Simulation summary

HSE06 run on B2 PdCu (Pm-3m), -1.5% biaxial strain in the (111) plane finished: density of states N(E) averaged over approximately EF ± 0.2 eV = 0.220 states/eV per atom, mean Fermi velocity ⟨vF⟩ = 8.885 10⁵ m/s, E(ε) − E(0) = 6.280 meV per atom, avg. in-plane stress (+ = tension) = -5.041 GPa
r2SCAN run on ScVO₄ (scandium vanadium oxide) (P2/c) finished: formation enthalpy = -3.12 eV/atom
SCAN+rVV10 run on GaAlS₃ (gallium aluminum sulfide) (Cmc2₁) finished: cell volume per atom = 19.5 Å³ per atom
HSEsol+SOC run on Fr2RbH3 (I4/mmm), -1% biaxial strain in the (100) plane finished: theoretical energy gap = 2.83 eV
r2SCAN run on Mg₃CdO₄ (magnesium cadmium oxide) (Cmmm), at a pressure of 5 GPa (remark: without LO-TO splitting) finished: maximum zone-center phonon frequency (no LO-TO splitting) = 617 cm^-1
mBJ run on In₃Al₂N₅ (indium aluminum nitride) (I4̄m2) finished: theoretical energy gap = 1.44 eV; vs experiment: Al0.40In0.60N (alloy, P63mc): optical gap = 2.3 eV (film, 298 K, apparent gap, high residual carrier concentration, optical transmittance)
HSE06 run on Al₃B₂As₅ (R3m), with the lattice vectors of Ga₃B₂As₅ finished: theoretical lowest direct band-gap energy E_dir = 1.262 eV
LDA run on Sc₃ZnAl₂ intermetallic (P4/mmm) finished: density of states N(E) averaged over approximately EF ± 0.2 eV = 0.593 states/eV per atom, arithmetic mean of the Voigt and Reuss shear moduli = 47.83 GPa, Young's modulus (Voigt–Reuss–Hill average) = 121.4 GPa, elastic stiffness constant C11 = 117.1 GPa, elastic stiffness constant C12 = 68.55 GPa, elastic stiffness constant C13 = 79.04 GPa
r2SCAN run on YTiNi₄Ga₂ intermetallic (P6̄m2), with the lattice vectors of YScNi₄Ga₂ finished: mean distance to the closest neighbouring atom = 2.501 Å, average distance from the Ti site to its 14 nearest neighbors = 2.801 Å
rev-vdW-DF2 run on MoFe₃Si₂ (molybdenum iron silicide) (P4/mmm) finished: cell volume per atom = 11.2 Å³ per atom
SevenNet-0 (machine-learned potential) run on Ga₂Al₂P₃Bi (P3m1) finished: frequency of the lowest Γ-point optical mode (negative values denote imaginary frequencies) = 31.33 cm^-1
PBEsol run on IrNiCu₂Al₄ intermetallic (Pmmm) finished: frequency of the lowest Γ-point optical mode (negative values denote imaginary frequencies) = 68.73 cm^-1
HISS run on Sr₂Si₃Al₅ (P4̄m2), with the lattice vectors of Sr₂Ga₃Al₅ finished: theoretical energy gap = 0.00 eV
r2SCAN+D3(BJ) run on Mg₃ZnO₄ (magnesium zinc oxide) (P6̄m2), +1% uniaxial deformation along [112̄0] finished: theoretical energy gap = 2.99 eV
SCAN run on MgGaAl intermetallic (I4mm) finished: cell volume per atom = 18.0 Å³ per atom
r2SCAN run on Sc₂SiSe (C2/m) finished: cell volume per atom = 20.6 Å³ per atom
r2SCAN run on NaLi3Sr2S4 (Cm) finished: lattice parameter a = 15.73 Å, length of lattice vector b = 4.228 Å, c lattice constant = 7.345 Å, density ρ = 2.667 g cm⁻³, mean distance to the closest neighbouring atom = 2.619 Å, β (conventional cell) = 117.7 degrees
PBEsol run on Ga₂NAs (P4̄m2), [110], [001] shear strain component = +1.5% finished: E(ε) − E(0) = 0.755 meV per atom, shear stress σs = 0.992 GPa
rVV10 run on TiNBr (R3̄m), -3% uniaxial deformation along [112̄0] (remark: without LO-TO splitting) finished: maximum zone-center phonon frequency (no LO-TO splitting) = 579 cm^-1
HSE06 run on α-cristobalite-like CO₂ (P4₁2₁2) finished: theoretical energy gap = 8.84 eV
HLE16 run on ZnSr₂O₂Cl₂ (C2/m) finished: electron effective mass m* = 0.59 m_0
PBEsol run on PtTe₂ (platinum telluride) (Pa3̄) finished: K0 = 107 GPa
r2SCAN+rVV10 run on FeAsS4 (C2/m) (remark: not the ground state; without LO-TO splitting) finished: maximum zone-center phonon frequency (no LO-TO splitting) = 377 cm^-1
HSE06 run on Al₃W₃Nb₂TaTi₃ (Imm2), +1% biaxial strain parallel to (001) finished: cell volume per atom = 16.4 Å³ per atom